Simulation summary

formula, space group, theory, result
trigonal americium technetium oxide AmTc2O8, P-3m1, r²SCAN+rVV10, orbital-resolved DOS at EF for Am 6d (eV⁻¹ per Am atom) 0.041; orbital-resolved DOS at EF for Am 5f (eV⁻¹ per Am atom) 1.32; orbital-resolved DOS at EF for Tc 4d (eV⁻¹ per Tc atom) 0.14; orbital-resolved DOS at EF for O 2p (eV⁻¹ per O atom) 0.035
hexagonal lanthanum sulfide La3S5, P63/mcm, DFT (r2SCAN), orbital-resolved DOS at EF for La 5d (eV⁻¹ per La atom) 0.009; orbital-resolved DOS at EF for La 4f (eV⁻¹ per La atom) 0.008; orbital-resolved DOS at EF for S 3p (eV⁻¹ per S atom) 0.085
trigonal Ba-Pt-Au compound Ba6Pt2Au, P-31m, r²SCAN+rVV10, orbital-resolved DOS at EF for Ba 5d (eV⁻¹ per Ba atom) 0.62; orbital-resolved DOS at EF for Pt 5d (eV⁻¹ per Pt atom) 0.046; orbital-resolved DOS at EF for Au 5d (eV⁻¹ per Au atom) 0.016
NbPt2Cu, P4/mmm, DFT (r2SCAN), orbital-resolved DOS at EF for Nb 4d (eV⁻¹ per Nb atom) 1.00; orbital-resolved DOS at EF for Pt 5d (eV⁻¹ per Pt atom) 0.45; orbital-resolved DOS at EF for Cu 3d (eV⁻¹ per Cu atom) 0.21
cubic lanthanum zinc nitride La3ZnN, Pm-3m, r²SCAN+rVV10, orbital-resolved DOS at EF for La 5d (eV⁻¹ per La atom) 1.00; orbital-resolved DOS at EF for La 4f (eV⁻¹ per La atom) 0.075; orbital-resolved DOS at EF for Zn 3d (eV⁻¹ per Zn atom) 0.011; orbital-resolved DOS at EF for N 2p (eV⁻¹ per N atom) 0.036
monoclinic strontium iridium silicide Sr2Ir2Si, C2/c, DFT (r2SCAN), orbital-resolved DOS at EF for Sr 4d (eV⁻¹ per Sr atom) 0.20; orbital-resolved DOS at EF for Ir 5d (eV⁻¹ per Ir atom) 0.27; orbital-resolved DOS at EF for Si 3p (eV⁻¹ per Si atom) 0.26
rhombohedral Ni-Rh-Ga compound Ni3RhGa4, R3, DFT (r2SCAN), orbital-resolved DOS at EF for Ni 3d (eV⁻¹ per Ni atom) 0.69; orbital-resolved DOS at EF for Rh 4d (eV⁻¹ per Rh atom) 0.61; orbital-resolved DOS at EF for Ga 4s (eV⁻¹ per Ga atom) 0.082; orbital-resolved DOS at EF for Ga 4p (eV⁻¹ per Ga atom) 0.33
tetragonal La-Mg compound La2Mg3, P4/mmm, DFT (r2SCAN), orbital-resolved DOS at EF for La 5d (eV⁻¹ per La atom) 1.14; orbital-resolved DOS at EF for La 4f (eV⁻¹ per La atom) 0.099
Y2In3Ge3, Pmmm, DFT (r2SCAN), orbital-resolved DOS at EF for Y 4d (eV⁻¹ per Y atom) 0.46; orbital-resolved DOS at EF for In 5s (eV⁻¹ per In atom) 0.083; orbital-resolved DOS at EF for In 5p (eV⁻¹ per In atom) 0.29; orbital-resolved DOS at EF for Ge 4s (eV⁻¹ per Ge atom) 0.077; orbital-resolved DOS at EF for Ge 4p (eV⁻¹ per Ge atom) 0.37
Ag5GeTe6, C2/m, r²SCAN+rVV10, orbital-resolved DOS at EF for Ag 4d (eV⁻¹ per Ag atom) 0.15; orbital-resolved DOS at EF for Ge 4s (eV⁻¹ per Ge atom) 0.18; orbital-resolved DOS at EF for Ge 4p (eV⁻¹ per Ge atom) 0.14; orbital-resolved DOS at EF for Te 5s (eV⁻¹ per Te atom) 0.015; orbital-resolved DOS at EF for Te 5p (eV⁻¹ per Te atom) 0.73
monoclinic hafnium copper arsenide Hf2CuAs, P21/m, DFT (r2SCAN), orbital-resolved DOS at EF for Hf 5d (eV⁻¹ per Hf atom) 0.83; orbital-resolved DOS at EF for Cu 3d (eV⁻¹ per Cu atom) 0.15; orbital-resolved DOS at EF for As 4s (eV⁻¹ per As atom) 0.009; orbital-resolved DOS at EF for As 4p (eV⁻¹ per As atom) 0.074
tetragonal manganese nickel arsenide MnNi7As2, I4/mmm, DFT (r2SCAN), orbital-resolved DOS at EF for Mn 3d (eV⁻¹ per Mn atom) 0.30; orbital-resolved DOS at EF for Ni 3d (eV⁻¹ per Ni atom) 0.64; orbital-resolved DOS at EF for As 4s (eV⁻¹ per As atom) 0.036; orbital-resolved DOS at EF for As 4p (eV⁻¹ per As atom) 0.35
trigonal Ta3NbC2As2, P3m1, DFT (r2SCAN), orbital-resolved DOS at EF for Ta 5d (eV⁻¹ per Ta atom) 0.44; orbital-resolved DOS at EF for Nb 4d (eV⁻¹ per Nb atom) 0.54; orbital-resolved DOS at EF for C 2p (eV⁻¹ per C atom) 0.074; orbital-resolved DOS at EF for As 4s (eV⁻¹ per As atom) 0.014; orbital-resolved DOS at EF for As 4p (eV⁻¹ per As atom) 0.15
cubic La-Ni-Zn compound La3Ni6Zn2, Im-3m, DFT (r2SCAN), orbital-resolved DOS at EF for La 5d (eV⁻¹ per La atom) 0.84; orbital-resolved DOS at EF for La 4f (eV⁻¹ per La atom) 0.078; orbital-resolved DOS at EF for Ni 3d (eV⁻¹ per Ni atom) 0.31; orbital-resolved DOS at EF for Zn 3d (eV⁻¹ per Zn atom) 0.009
monoclinic cesium silver protactinium telluride CsAgPaTe4, P21/m, r²SCAN+rVV10, orbital-resolved DOS at EF for Ag 4d (eV⁻¹ per Ag atom) 0.016; orbital-resolved DOS at EF for Pa 6d (eV⁻¹ per Pa atom) 0.050; orbital-resolved DOS at EF for Pa 5f (eV⁻¹ per Pa atom) 0.91; orbital-resolved DOS at EF for Te 5s (eV⁻¹ per Te atom) 0.004; orbital-resolved DOS at EF for Te 5p (eV⁻¹ per Te atom) 0.077
ScMgZrIn, Pmmm, DFT (r2SCAN), orbital-resolved DOS at EF for Sc 3d (eV⁻¹ per Sc atom) 0.67; orbital-resolved DOS at EF for Zr 4d (eV⁻¹ per Zr atom) 0.76; orbital-resolved DOS at EF for In 5s (eV⁻¹ per In atom) 0.004; orbital-resolved DOS at EF for In 5p (eV⁻¹ per In atom) 0.23
cubic Ti-Cu-Zn compound Ti2CuZn, Fm-3m, DFT (r2SCAN), orbital-resolved DOS at EF for Ti 3d (eV⁻¹ per Ti atom) 1.20; orbital-resolved DOS at EF for Cu 3d (eV⁻¹ per Cu atom) 0.16; orbital-resolved DOS at EF for Zn 3d (eV⁻¹ per Zn atom) 0.017
orthorhombic V-Ni compound V2Ni, Fmmm, DFT (r2SCAN), orbital-resolved DOS at EF for V 3d (eV⁻¹ per V atom) 0.96; orbital-resolved DOS at EF for Ni 3d (eV⁻¹ per Ni atom) 0.54
monoclinic cerium molybdenum carbide Ce2Mo2C3, C2/m, DFT (r2SCAN), orbital-resolved DOS at EF for Ce 5d (eV⁻¹ per Ce atom) 0.25; orbital-resolved DOS at EF for Ce 4f (eV⁻¹ per Ce atom) 1.21; orbital-resolved DOS at EF for Mo 4d (eV⁻¹ per Mo atom) 0.55; orbital-resolved DOS at EF for C 2p (eV⁻¹ per C atom) 0.12
trigonal potassium copper palladium bromide K3Cu2PdBr9, P-3m1, r²SCAN+U+rVV10, orbital-resolved DOS at EF for Cu 3d (eV⁻¹ per Cu atom) 0.39; orbital-resolved DOS at EF for Pd 4d (eV⁻¹ per Pd atom) 0.45; orbital-resolved DOS at EF for Br 4p (eV⁻¹ per Br atom) 0.25
tetragonal Ce2Ir4GeSi3, P-4m2, DFT (r2SCAN), orbital-resolved DOS at EF for Ce 5d (eV⁻¹ per Ce atom) 0.43; orbital-resolved DOS at EF for Ce 4f (eV⁻¹ per Ce atom) 1.71; orbital-resolved DOS at EF for Ir 5d (eV⁻¹ per Ir atom) 0.25; orbital-resolved DOS at EF for Ge 4s (eV⁻¹ per Ge atom) 0.020; orbital-resolved DOS at EF for Ge 4p (eV⁻¹ per Ge atom) 0.27; orbital-resolved DOS at EF for Si 3p (eV⁻¹ per Si atom) 0.21
monoclinic Y-Mg-Au compound YMg5Au6, P2/m, DFT (r2SCAN), orbital-resolved DOS at EF for Y 4d (eV⁻¹ per Y atom) 0.87; orbital-resolved DOS at EF for Au 5d (eV⁻¹ per Au atom) 0.054
tetragonal Ba-La-Au compound BaLaAu4, I-4m2, DFT (r2SCAN), orbital-resolved DOS at EF for Ba 5d (eV⁻¹ per Ba atom) 0.61; orbital-resolved DOS at EF for La 5d (eV⁻¹ per La atom) 1.10; orbital-resolved DOS at EF for La 4f (eV⁻¹ per La atom) 0.13; orbital-resolved DOS at EF for Au 5d (eV⁻¹ per Au atom) 0.061
tetragonal Pd-Sn-Bi compound Pd6SnBi2, I4mm, DFT (r2SCAN), orbital-resolved DOS at EF for Pd 4d (eV⁻¹ per Pd atom) 0.25; orbital-resolved DOS at EF for Sn 5s (eV⁻¹ per Sn atom) 0.093; orbital-resolved DOS at EF for Sn 5p (eV⁻¹ per Sn atom) 0.22; orbital-resolved DOS at EF for Bi 6s (eV⁻¹ per Bi atom) 0.035; orbital-resolved DOS at EF for Bi 6p (eV⁻¹ per Bi atom) 0.57